formula & space group & method & magnetization M [μB per atom] \\
\hline
NbSe$_6$Ta & P2$_1$/m & PBE & 0.0 \\